First-principles data

RPBE//rev-vdW-DF2 predicts that Rh(CH2CHCH2)3* dissociation into Rh(CH2CHCH2)2* and CH2CHCH2* on Rh(100) (remark: the path may not begin at the reactant's pose; it probably has a faster way to split; the saddle is mainly another motion than the bond's breaking) has a TS energy vs. gas-phase reactant of -1.38 eV.

r2SCAN+rVV10//rev-vdW-DF2 predicts that Co(CO)4* → Co(CO)3* + CO* on the (100) face of CoSi, Co/Si-terminated, with 2.6 N(CH3)2 nm⁻² preadsorbed (surface cell area 1.17 nm²) (remark: the same calculation in rev-vdW-DF2 missed its lab check on clean surfaces' barriers; the barrier may be too high, as the path starts above the reactants' lowest state; the saddle is mainly another motion than the bond's breaking; the slab's lower magnetic state isn't used) has a TS energy vs. gas-phase reactant of -2.46 eV.

r2SCAN+rVV10//rev-vdW-DF2 gives the reaction Ni(EtCp)2* → Ni(cyclo[C(CHCH3)CHCHCHCH])(EtCp)* + H* on Al/Ni-terminated NiAl(110) precovered with 1.8 CH3CH(CH2)CH3 per nm² (1.64 nm² cell) (remark: the same calculation in rev-vdW-DF2 missed its lab check on clean surfaces' barriers; any barrier to entering the layer is left out) a TS energy vs. gas-phase reactant of 0.12 eV.

RPBE//rev-vdW-DF2 gives the reaction SiH2Cl2* → SiH2Cl* + Cl* on Si-terminated tetragonal WSi2(112) precovered with 18.5 W per nm² (1.24 nm² cell) (remark: the layer is metastable; only an estimate, as no saddle converged; further bonds break past the saddle) a TS energy vs. gas-phase reactant of -2.75 eV.

r2SCAN+rVV10//rev-vdW-DF2 predicts that the reaction SiH3CH3* → CH3* + SiH3* on Si-terminated tetragonal MoSi2(112) precovered with 16.9 F per nm² (1.24 nm² cell) (remark: the same calculation in rev-vdW-DF2 missed its lab check on clean surfaces' barriers; the layer has a lower arrangement that the search missed; the surface itself rearranges; the layer rearranges into a higher form than its reference, and a lower one may exist; may include a further rebuilding of the surface) has a TS energy vs. gas-phase reactant of 3.31 eV.

optB88-vdW//rev-vdW-DF2 gives the reaction BH3* → BH2* + H* on Mo(110) precovered with 2.3 acac per nm² (1.75 nm² cell, acac: acetylacetonate) (remark: the same calculation in rev-vdW-DF2 missed its lab check on clean surfaces' barriers; the layer has a lower arrangement that the search missed; the barrier may be too high, as the path starts above the reactants' lowest state; any barrier to entering the layer is left out) a TS energy vs. gas-phase reactant of -2.11 eV.

rev-vdW-DF2 gives the reaction Ru(C2H5)Cp(CO)2* → Ru(C2H5)Cp(CO)* + CO* on Ru(0001) precovered with 5.0 C2H5 per nm² (1.59 nm² cell) (remark: this method missed its lab check on clean surfaces' barriers; the layer rearranges into a higher form than its reference, and a lower one may exist; the search may have missed a lower arrangement of the layer; any barrier to entering the layer is left out) a TS energy vs. gas-phase reactant of -0.49 eV.

r2SCAN+rVV10//rev-vdW-DF2 predicts that dissociation of one CH3CH(CH2)CH3 ligand from adsorbed Al(CH3CH(CH2)CH3)3, giving Al(CH3CH(CH2)CH3)2* and CH3CH(CH2)CH3*, on Al-terminated RuAl(100) at an O precoverage of 13.6 nm⁻² (surface cell area 1.61 nm²) (remark: the same calculation in rev-vdW-DF2 missed its lab check on clean surfaces' barriers; the layer has a lower arrangement that the search missed; the saddle has no imaginary mode on a rigid slab; the surface itself rearranges; the layer rearranges into a lower form than its reference; the search may have missed a lower arrangement of the layer; may include a further rebuilding of the surface) has a TS energy vs. gas-phase reactant of -2.81 eV.

RPBE//rev-vdW-DF2 predicts that the dissociation of adsorbed CH3CH2I into adsorbed C2H5 and I on CO-precovered Ir(111) (7.8 CO per nm²) (surface cell area 1.03 nm²) (remark: the barrier may be too high, as the path starts above the reactants' lowest state; the layer rearranges into a higher form than its reference, and a lower one may exist; any barrier to entering the layer is left out; further bonds break past the saddle) has a TS energy vs. gas-phase reactant of 2.02 eV.

r2SCAN+rVV10//rev-vdW-DF2 predicts that MoO2Cl2* → MoO2Cl* + Cl* on H-precovered, Si-terminated Mo3Si(110) (14.8 H/nm²) (surface cell area 1.35 nm²) (remark: the same calculation in rev-vdW-DF2 missed its lab check on clean surfaces' barriers; the layer rearranges into a higher form than its reference, and a lower one may exist) has a TS energy vs. gas-phase reactant of -2.42 eV and a change in transition-state energy from the clean surface, with both energies relative to the gas of 0.47 eV.

rev-vdW-DF2 predicts that RhF6* → RhF5* + F* on Al/Rh-terminated RhAl(110) with 4.0 preadsorbed C2H5 per nm² (surface cell area 1.01 nm²) (remark: this method missed its lab check on clean surfaces' barriers; the layer rearranges into a higher form than its reference, and a lower one may exist; any barrier to entering the layer is left out) has a TS energy vs. gas-phase reactant of -6.78 eV.

RPBE//rev-vdW-DF2 predicts that the reaction SiH3N(CH3)2* → SiH2N(CH3)2* + H* on Ni-terminated δ-Ni2Si(100) (axes b < a < c) precovered with 22.9 Ni per nm² (1.05 nm² cell) has a TS energy vs. gas-phase reactant of -1.32 eV and a change in transition-state energy from the clean surface, with both energies relative to the gas of -0.25 eV.